RPBE on r2SCAN geometries predicts that substitutional Ta on the Rh sublattice at an anti-phase boundary on (110) in rhodium aluminide (Pm-3m) (fault vector 1/2[1-11], slid laterally off the ideal configuration) (remark: not checked against measurements; the guest's magnetic state differs between sites) has an E_seg at the site nearest the fault plane, negative for binding of -0.925 eV.